Calculated properties

Task: estimate the PBEsol ΔSCF on r²SCAN+rVV10 geometries result for a surface In atom (bonded to 2 As, and to 2 O of the adsorbate; 0.7 Å below the adsorbate-free surface's top heavy atom) beside intact adsorbed RuO4 on bare In0.5Ga0.5As(110) (coverage 0.69 per nm²) (remark: its lab check passed, but had no case like this; the alloy is an ordered stand-in; its calibration, in a metal, may not carry over; a bond of the surface opens).
Answer: EB(In 3d5/2) (adsorbate-free surface E_vac = 0, calibrated to one experimental line) 449.30 eV

Task: estimate the rev-vdW-DF2//r²SCAN+rVV10 result for the reaction O-H* + Ta(NtBu)(NMe2)3 → O-Ta(NtBu)(NMe2)2* + HNMe2 (first ligand exchange) on hydroxylated α-Al2O3(0001), with 15.3 bridging OH per nm² (1.37 nm² cell) (remark: r2SCAN+rVV10 missed its lab check on barriers; a lower path may exist; includes a rearrangement after desorption).
Answer: overall ΔE‡ including the desorption step (greatest rise from any state to any that follows it) 0.69 eV

Q: What does DFT-r2SCAN give for an O atom (bonded to 1 In, 1 Ga and 2 Zn; 2.57 Å from the defect) at an O vacancy holding two H (charge +2; as one H on metal and a hydroxyl; the missing O was bonded to 2 In and 1 Ga; nearest metals Ga at 1.7 Å, In at 2.3 Å, In at 2.9 Å, In at 3.3 Å and Zn at 3.4 Å) in amorphous In-Ga-Zn oxide (In:Ga:Zn = 3:1:1) (remark: not checked against measurements; a learned potential made the glass; includes a lasting rearrangement of the glass; without the cell's charged background, about 0.2 eV higher per unit of positive charge; with the core hole its sign may differ)?
A: The initial-state chemical shift of the O 1s binding energy from its mean in the defect-free film is 0.36 eV and the defect-induced initial-state shift in the O 1s binding energy of the same atom is 0.16 eV.

Q: What does LAK on r²SCAN geometries give for magnesium-doped InAlP2 (P-4m2) containing 6.8×10²⁰ cm⁻³ of substitutional Mg_Al (6.25% of that sublattice) (ordered alloy, periodic array of neutral dopants, at the undoped r2SCAN lattice, no spin-orbit coupling) (remark: the same calculation in HSE06 missed its lab check)?
A: The hole optical effective mass is 0.724 m₀ and the ħω_p is 1.14 eV.

Task: estimate the DFT-PBEsol result for polar orthorhombic (Pca21) ZrO2 with Er on 6.25% of the cation sites and compensating vacancies on 1.56% of the O sites (clamped to the polar phase's (111) plane at -2% biaxial strain, in its own lowest orientation, one quasi-random Zr30Er2O63 cell) (remark: not checked against measurements).
Answer: shortest cell edge in the pseudocubic setting 5.041 angstrom, intermediate pseudocubic lattice parameter 5.070 angstrom and longest pseudocubic lattice constant 5.216 angstrom

Q: What does LAK with a full core hole on r²SCAN geometries give for an O atom (neighbours Ga at 1.83 Å (which has 4 O), Zn at 1.89 Å (4 O), Ga at 1.92 Å (5 O)) in amorphous InGaZnO4 generated with a cooling rate of 270 K/ps (defect-free, quenched sample 8, 1 eV broadening, energy scale calibrated to ZnO's measured peak) (remark: not checked against measurements; a learned potential made the glass)?
A: The absolute height of the 1st of 3 peaks in the oxygen K-edge absorption spectrum is 1.09 Mb, the σ_peak (O K-edge, 2nd of 3 peaks) is 0.66 Mb and the σ_abs at the 3rd of 3 O K-edge peaks is 0.42 Mb.

Q: What does RPBE//r²SCAN+rVV10 give for the reaction S(g) → S(surface) on initially bare Ru(10-10), after adsorbing 6.5 S per nm² (0.92 nm² cell) (remark: r2SCAN+rVV10 missed its lab check; r2SCAN+rVV10's magnetism here may be an artefact)?
A: The mean energy of reaction for building up this coverage from zero is -5.14 eV.

Task: estimate the DD-PBE0 on HSE06 geometries result for a zinc interstitial (Zn_i) in zinc-blende Si0.5Ge0.5 in F-43m (an ordered alloy, charge +1, spin 1/2, about Td symmetry, nucleus: Si with 4 Ge at 2.40 Å, 9.91 Å from the atom with the most spin, mean of 12 alike).
Answer: N↑ − N↓ in the atom's Voronoi cell 0.006 electrons